{"compound": "Fe6PdPt3Ni4", "space_group": "P1", "method": "EAM (force field)", "incompressibility [GPa]": 176}
{"compound": "BaPbRhGe2", "space_group": "Fmm2", "method": "PET-OMat-S (machine-learned potential)", "incompressibility [GPa]": 64}
{"compound": "BaSrIr4CuSb3", "space_group": "I212121", "method": "PET-OMat-S (machine-learned potential)", "incompressibility [GPa]": 108}
{"compound": "Zn3SiGe2C3S3", "space_group": "P31m", "method": "PBEsol", "incompressibility [GPa]": 124}